Compound & Space group & System & Functional & Remark & Result \\
\hline
CaTc$_{4}$Al$_{8}$ intermetallic & I4/mmm & - & DFT-r2SCAN & - & calculated band gap 0.00 eV \\
Bi$_{2}$Hg$_{5}$Si$_{4}$F$_{36}$ & R$\bar{3}$ & - & HSE06+D3 & - & calculated band gap 4.32 eV \\
CrUO$_{5}$(SO$_{4}$) & P$\bar{1}$ & - & r2SCAN+rVV10 & - & net moment 0.00 μB/atom \\
calcium magnesium oxide Ca$_{26}$MgO$_{27}$ & Fm$\bar{3}$m & - & DFT-HSE06 & - & calculated band gap 5.36 eV \\
CsGaS2-mC16 & C2/c & - & an optimally tuned hybrid with spin-orbit coupling & - & calculated band gap 5.42 eV \\
Ti(SO3)(SO4) & R3 & - & G0W0 with spin-orbit coupling & - & calculated band gap 4.63 eV \\
YSnSbO$_{6}$ & P$\bar{3}$1c & - & DFT-r2SCAN & - & energy of formation -2.35 eV/atom \\
Si(OMe)(NMe2)3, 200 °C & - & - & B3LYP-D3(BJ) energies with OrbMol vibrations in transition-state theory & - & log10 of the selectivity for oxide 9.97 \\
InP: InP with 1 Si and 2 H added, and 2 In removed, structure 3bca13 & - & - & DFT-r2SCAN & - & energy from the start -0.30 eV \\
PtPb$_{2}$ intermetallic & I4/mcm & - & DFT-r2SCAN & - & energy of formation -0.17 eV/atom \\
actinium aluminum carbide AcAl$_{3}$C$_{3}$ & Pm$\bar{3}$n & - & DFT-r2SCAN & - & mean surface energy of the equilibrium shape 1.07 J/m²; flatness of the equilibrium shape 1; elongation of the equilibrium shape 1; sphericity of the equilibrium shape 0.95; formation energy of a 5 nm particle -0.040 eV per atom \\
InAsO$_{4}$·H$_{2}$O & P$\bar{1}$ & - & DFT-r2SCAN & - & energy of formation -1.42 eV/atom \\
Sr$_{2}$TiGeO$_{6}$ & Fm$\bar{3}$m & - & evGW0 from r2SCAN & - & least direct gap by evGW0 5.34 eV \\
Pt/Ru(0001) under −1.5% strain at 50 °C and 100 Pa & - & - & our DFT code (PBE) & - & lowest exchange energy with the second layer 0.48 eV; barrier of O + H 0.65 eV; barrier of OH + H 0.25 eV; log10 of the cleaning time in seconds -2.50 \\
NV⁻ in 3C-SiC with back C at (+2, +2, 0)% strain & - & - & VASP (PBE) & - & zero-field splitting D 1829 MHz; rhombic splitting E 402 MHz; contact coupling a of ¹³C at C1 41.1 MHz \\
LiIrSn4 & I4/mcm & - & DFT-PBE & - & density 8.70 g/cm³; energy above competing phases -41 meV/atom; cohesive energy 3.90 eV/atom; states at Fermi level 0.24 per eV per atom \\
zinc-doped GaP with a dopant concentration of 10^17.24 cm⁻³, grown at 650 °C and anion share 0.5 & - & - & our DFT code (r2SCAN) & in holes, at the solubility limit & log10 of the doping limit per cm³ 19.69 \\
Ru2VSb & Fm-3m & - & DFT-r2SCAN & - & calculated band gap 0.21 eV \\
Ba$_{2}$ZnGe$_{2}$S$_{7}$ & P$\bar{4}$2$_{1}$m & - & DFT-r2SCAN & - & energy of formation -1.26 eV/atom \\
MgIn$_{2}$O$_{2}$Cl$_{4}$ & C2/m & - & vdW-DF-cx & - & volume 20.2 Å³/atom \\
CsPt$_{2}$Zn$_{2}$ intermetallic & I4/mmm & (101)-oriented surface & r2SCAN+rVV10 & - & work function 3.82 eV \\
PdIn$_{2}$ intermetallic & Fm$\bar{3}$m & (111)-oriented surface & RPBE & - & adsorption energy of C by RPBE 4.68 eV; adsorption energy of CH3 by RPBE 1.05 eV; adsorption energy of C less that of CH3 by RPBE 3.63 eV \\
Ni$_{2}$Cu$_{5}$Zn$_{4}$ intermetallic & C2/m & - & DFT-r2SCAN & - & energy of formation -0.12 eV/atom \\
CeNH & R$\bar{3}$m & - & r2SCAN+rVV10 & - & volume 13.7 Å³/atom \\
iron disilicide (FeSi$_{2}$) & P4/mmm & - & DFT-r2SCAN & the magnetic order is undecided & net moment 0.05 μB/atom \\
barium iridium tantalum oxide Ba$_{2}$IrTaO$_{6}$ & Fm$\bar{3}$m & - & DFT-r2SCAN & - & net moment 0.00 μB/atom \\
CaBiO$_{2}$Cl & Cmcm & - & r2SCAN+rVV10 & - & net moment 0.00 μB/atom \\
ZrAsTe & Immm & (011) surface & r2SCAN+rVV10 & - & work function 5.12 eV \\
Sc$_{2}$Zr$_{3}$Pt$_{3}$ intermetallic & Cmcm & - & DFT-r2SCAN & - & density 9.99 g/cm³; energy above competing phases 58 meV/atom; cohesive energy 6.25 eV/atom; states at Fermi level 1.18 per eV per atom \\
CeCo2Si2 & I4/mmm & - & DFT-r2SCAN & - & energy of formation -0.70 eV/atom \\
Cd$_{4}$P$_{2}$Cl$_{3}$ & Pa$\bar{3}$ & - & r2SCAN+rVV10 & - & density 4.61 g/cm³; energy above competing phases 0 meV/atom; cohesive energy 2.62 eV/atom \\
TiC/AlN (12 ML)/GaN at a strain of −1% with In in channel plane 3 & - & - & our DFT code (LDA) & planes in order from the GaN & sheet density 18.1 10¹²/cm²; mean barrier height 2.35 eV; least buckling of a nitride plane 0.56 Å; depth of the electron gas 5.54 Å; subband splitting 1.06 eV \\